Simulation summary

At the optB86b-vdW level, Ta2PSe2 (space group P-3m1) shows a heat of formation of -0.73 eV atom⁻¹. According to DFT (r2SCAN), Cu6KSe6 (space group No. 69) has a heat of formation of -0.33 eV atom⁻¹. At the DFT (r2SCAN) level, LiLa2Mg3 (space group P63/mmc) shows a heat of formation of -0.08 eV atom⁻¹. According to DFT (r2SCAN), ZnCs3AsO (space group No. 186) has a heat of formation of -0.86 eV atom⁻¹.